Calculated properties

Q: What does r2SCAN give for ordered Pt₃Si₀.₅Ge₀.₅ [I-42m, #121]?
A: The energy of mixing from Pt3Ge and Pt3Si in the I4/mcm structure is 1.379 meV/atom.